KLiTa4Te3 [Cmcm], (010) surface by RPBE (remark: on the K side of (010), next to Li and Te) → energy of H2's fragments side by side in RPBE 1.63 eV
AgWTa<sub>2</sub>P<sub>2</sub>S<sub>2</sub> [P-6m2, hexagonal] by PBEsol → density 9.76 g/cm³, energy above competing phases 75 meV/atom, states at Fermi level 0.37 per eV per atom
TaSrNa<sub>3</sub>O<sub>5</sub> [P-1, triclinic] by r²SCAN → electronic permittivity by r2SCAN 3.25
TcAs<sub>2</sub> [Pnnm, orthorhombic] by optB88-vdW → volume 17.9 Å³/atom
TiO<sub>2</sub> [Pm-3m, cubic], (211)-oriented surface by r²SCAN → surface energy 1.14 J/m2 [observed: TiO2 (rutile, P42/mnm): mean surface energy = 2.2 J/m² (calorimetry)]
Ca2YTh3Sb6 [C2/m] by r²SCAN → mean energy of a set of vacancies 2.50 eV
ordered CoGe<sub>0.25</sub>Si<sub>1.75</sub> [Fd-3m, cubic] by r²SCAN → bulk modulus 191 GPa
Ga<sub>2</sub>Mn<sub>5</sub>N [Cmmm, orthorhombic] by r²SCAN → lead of parallel spins over the best other order -117 meV per magnetic atom
Pd2Cu3Hg2 [Cmmm], (010) surface by RPBE (remark: relaxed again to a volume 8% larger than its try's) → adsorption energy of O by RPBE 2.51 eV, adsorption energy of OOH by RPBE 4.13 eV, adsorption energy of O less that of OOH by RPBE -1.62 eV
TaLiTeO<sub>6</sub> [R3, rhombohedral] by r²SCAN → volume 11.3 Å³/atom
FeLiO<sub>2</sub> [P6<sub>3</sub>mc, hexagonal] by HSE06 → calculated least direct gap 2.85 eV, density 4.14 g/cm³, energy above competing phases 56 meV/atom [observed: FeLiO2 (cubic, Fm-3m): density = 4.368 g/cm³ (single crystal)]
Cr<sub>6</sub>Lu<sub>3</sub>LaO<sub>24</sub> [C2, monoclinic], Ag<sub>i</sub> by r²SCAN (remark: may include the filling of a band) → binding energy of one added Ag atom 0.08 eV
Sn<sub>2</sub>Zn<sub>2</sub>MgLiNaS<sub>8</sub> [P-4, tetragonal] by r²SCAN → magnetic moment 0.00 μB/atom
TcCaSiO<sub>5</sub> [C2/c, monoclinic] by r²SCAN → density 4.31 g/cm³, energy above competing phases 1 meV/atom, cohesive energy 6.07 eV/atom
PdB2O4 [I-42d] by r2SCAN+rVV10 → shear modulus 119 GPa, Young's modulus 300 GPa
Pt<sub>5</sub>Mg<sub>3</sub>B [P6<sub>3</sub>/mcm, hexagonal], (10-11)-oriented surface by r²SCAN (remark: perhaps lowered by a distortion) → surface energy 1.13 J/m2
ScCuBaTe<sub>2</sub>S [Cmcm, orthorhombic] by HSE06+D3 → calculated least direct gap 1.46 eV, calculated band gap with spin-orbit coupling 0.73 eV, density 5.98 g/cm³, energy above competing phases 24 meV/atom
ScCsO<sub>2</sub> [P4/nmm, tetragonal] by HSE06 → calculated band gap 5.15 eV
IrPd<sub>2</sub>Te<sub>3</sub> [Pnma, orthorhombic], (013)-oriented surface by r²SCAN → work function 4.89 eV
AgLa<sub>2</sub>LiTe<sub>4</sub> [P-4, tetragonal], Va<sub>Te</sub><sup>0</sup>, Te-rich by r2SCAN+rVV10 → formation energy 3.31 eV
TcTe<sub>7</sub>S<sub>4</sub>O<sub>27</sub>F [P1, triclinic] by r2SCAN+rVV10 → volume 14.4 Å³/atom
Mn3SnC [Pm-3m], (100) surface by r²SCAN → surface energy 1.24 J/m2
Cu<sub>4</sub>BiLi<sub>2</sub>O<sub>8</sub> [I4/mmm, tetragonal] by r²SCAN → shear modulus 41 GPa, Young's modulus 110 GPa
WLiSbO<sub>6</sub> [P-42<sub>1</sub>m, tetragonal] by r²SCAN → volume 11.1 Å³/atom
Ni4Zn3Te [P4/nmm] by r²SCAN → shear modulus 32 GPa, Young's modulus 79 GPa
Mo<sub>2</sub>WS<sub>14</sub> [P312, trigonal] by HSE06+D3 → volume 22.9 Å³/atom
GaY<sub>4</sub>CaS<sub>4</sub> [I4/m, tetragonal] by r²SCAN → volume 22.6 Å³/atom
Ca12Cr11TaO48 [C222] by r2SCAN+U → density 3.34 g/cm³, energy above competing phases 61 meV/atom, states at Fermi level 0.14 per eV per atom
Ga<sub>8</sub>Cu<sub>7</sub> [Pm-3m, cubic] by r²SCAN → volume 14.0 Å³/atom
Sn<sub>2</sub>Mg<sub>6</sub>NaRb<sub>3</sub>O<sub>12</sub> [C2/m, monoclinic], (001)-oriented surface by G₀W₀@r2SCAN, with the vacuum from r2SCAN → ionisation energy by G0W0 2.78 eV, electron affinity by G0W0 -3.14 eV
LiCaB9 [P4/mmm] by r²SCAN → volume 9.9 Å³/atom
rh-In<sub>2</sub>O<sub>3</sub> by derived from a search for surface states (r2SCAN) (remark: may differ on a face or cut of like energy) → share of the crystal's semilocal gap that the face keeps 80 %